Simulation summary

According to an optimally tuned hybrid (PBE-based, with a spin-orbit correction), alumotantite (aluminium tantalate) has a computed excess of the least direct gap over the band gap, by the optimally tuned hybrid of 0.03 eV.
According to r2SCAN+rVV10, Tm4AsS3 (Cmmm) has a volume of 20.5 Å³/atom.
According to r2SCAN+rVV10, TeOF2 (P21) has a density of 5.16 g/cm³, an energy above competing phases of -6 meV/atom and a cohesive energy of 3.65 eV/atom.
At the r2SCAN+rVV10 level, orthorhombic Cu11Sr3 (Immm, orthorhombic) shows an elongation of the equilibrium shape of 1.04, a flatness of the equilibrium shape of 1.106, a share of the equilibrium shape on its main form of face of 44 %, a mean surface energy of the equilibrium shape of 1.13 J/m², a formation energy of a 5 nm particle of 0.162 eV per atom and a sphericity of the equilibrium shape of 0.95.